First-principles data

Hf2Zr2C3 (R3m), neutral C vacancy (site 3 of 3), 28-atom cell; WC; density of states within about 0.4 eV of the Fermi energy: 0.436 states/eV per atom
CoRu (P4/mmm), Cu substituting for Ru, 1 in 16; PBEsol; density of states within about 0.4 eV of the Fermi energy: 1.434 states/eV per atom; near-EF spin polarization: 0.41 %; maximum local spin moment: 0.375 μ_B
hexagonal LaCo3NiZn (P-6m2); PBE; density of states within about 0.4 eV of the Fermi energy: 1.057 states/eV per atom; near-EF spin polarization: -56.36 %; maximum local spin moment: 1.242 μ_B
trigonal PtSeTe (P3m1), Sb_{Te} center, 16.7% Sb; PBEsol; density of states within about 0.4 eV of the Fermi energy: 0.289 states/eV per atom
Mo4GaS8 (F-43m); PBEsol (remark: doubtful); density of states within about 0.4 eV of the Fermi energy: 0.368 states/eV per atom; near-EF spin polarization: -13.37 %
face-centered cubic Au; RPBE; density of states within about 0.4 eV of the Fermi energy: 0.326 states/eV per atom; Hill-averaged shear modulus GH: 22.88 GPa; isotropic Young's modulus in the Voigt–Reuss–Hill (VRH) scheme: 64.58 GPa; C11: 137.2 GPa; C12: 113.8 GPa; C44: 35.78 GPa [measured: shear modulus = 27 GPa (polycrystal, pure, annealed), Young's modulus = 79 GPa (fcc, 293 K, annealed), C11 = 192.3 GPa (fcc, 298 K), C12 = 157 GPa (fcc, single crystal, 298 K), C44 = 42 GPa (fcc, 298 K)]
tetragonal Pd2PtNi5 (P4/mmm); PBEsol; density of states within about 0.4 eV of the Fermi energy: 1.500 states/eV per atom; near-EF spin polarization: -55.66 %; maximum local spin moment: 0.781 μ_B
alpha-Sn (Fd-3m), B_{Sn} center, 1 in 32; r2SCAN; density of states within about 0.4 eV of the Fermi energy: 0.102 states/eV per atom
MnPTe3, Be substituting for P in a sheet, 1 in 6; r2SCAN; density of states within about 0.4 eV of the Fermi energy: 0.380 states/eV per atom; near-EF spin polarization: 62.29 %; net spin magnetic moment per cell: 25.08 μ_B; maximum local spin moment: 4.064 μ_B
monoclinic Ag2CuNiAu4Sn4 (C2/m); WC; density of states within about 0.4 eV of the Fermi energy: 0.414 states/eV per atom
Hf4CN3 (I4/mmm), B substituting for N (site 2 of 2), 6.67% B; r2SCAN; density of states within about 0.4 eV of the Fermi energy: 0.222 states/eV per atom
LuScPt2Bi2 (R3m), Au substituting for Pt (next to 4 Bi, 3 Lu and 1 Sc), 1 in 8; PBE (remark: doubtful); density of states within about 0.4 eV of the Fermi energy: 0.197 states/eV per atom
rhombohedral Si3C (R3m); PBE+D4; density of states within about 0.4 eV of the Fermi energy: 0.212 states/eV per atom
hexagonal Cs2GeCS (P-6m2); PBE+D3(BJ); density of states within about 0.4 eV of the Fermi energy: 0.491 states/eV per atom
trigonal Hf4Se3Te5 (P3m1); optB88-vdW; density of states within about 0.4 eV of the Fermi energy: 0.155 states/eV per atom
hexagonal Pt2Si3 (P63/mmc), Vac_{Pt}^{×} center, 40-atom cell; PBE; density of states within about 0.4 eV of the Fermi energy: 0.281 states/eV per atom
1T-TiSe2, In_{Ti} center, 1 in 9; optB88-vdW; density of states within about 0.4 eV of the Fermi energy: 0.330 states/eV per atom
hexagonal TaMo3S8 (P-6m2), N_{S} center (site 1 of 4), 3.12% N; PBE+D3(BJ); density of states within about 0.4 eV of the Fermi energy: 0.173 states/eV per atom
trigonal TaWMo2S8 (P3m1); LDA; density of states within about 0.4 eV of the Fermi energy: 0.179 states/eV per atom
cubic Y4Ge3 (I-43d), As_{Ge} center, 16.7% As; optB86b-vdW; density of states within about 0.4 eV of the Fermi energy: 0.621 states/eV per atom
orthorhombic WMoTe4 (Pmn21); rev-vdW-DF2; density of states within about 0.4 eV of the Fermi energy: 0.319 states/eV per atom
trigonal B3N2P (P3m1), Si_{P} center, 1 in 4; LDA; density of states within about 0.4 eV of the Fermi energy: 0.067 states/eV per atom
beta-FeB, B_{i}^{×} center, 32-atom cell; PBE; density of states within about 0.4 eV of the Fermi energy: 0.751 states/eV per atom; near-EF spin polarization: -54.16 %; net spin magnetic moment per cell: 15.72 μ_B; maximum local spin moment: 1.374 μ_B
YRh2Ge2 (I4/mmm); PBEsol; density of states within about 0.4 eV of the Fermi energy: 0.476 states/eV per atom
Sn2SiC (R3m); LDA; density of states within about 0.4 eV of the Fermi energy: 0.219 states/eV per atom
trigonal TiPd2Te4Se2 (P3m1), Cl_{Te} center (site 1 of 4), 1 in 16; rev-vdW-DF2; density of states within about 0.4 eV of the Fermi energy: 0.536 states/eV per atom
orthorhombic CrTiS4 (Cmmm); vdW-DF-C09; density of states within about 0.4 eV of the Fermi energy: 0.462 states/eV per atom; near-EF spin polarization: 55.65 %; maximum local spin moment: 2.226 μ_B
hexagonal TaMoSe4 (P-6m2), Fe_{Ta} center, 1 in 4; rev-vdW-DF2 (remark: doubtful); density of states within about 0.4 eV of the Fermi energy: 0.190 states/eV per atom
hexagonal CrMo3C2N2 (P-6m2), N_{C}^{×} center, 32-atom cell; r2SCAN; density of states within about 0.4 eV of the Fermi energy: 0.413 states/eV per atom
tetragonal AgAl3 (P4/mmm), under -1% of biaxial strain in the (001) plane; LDA; density of states within about 0.4 eV of the Fermi energy: 0.344 states/eV per atom
tetragonal ZnZr2 (I4/mmm); r2SCAN+rVV10; density of states within about 0.4 eV of the Fermi energy: 0.901 states/eV per atom
D019 ZrNi3 (P63/mmc); PBEsol; density of states within about 0.4 eV of the Fermi energy: 0.350 states/eV per atom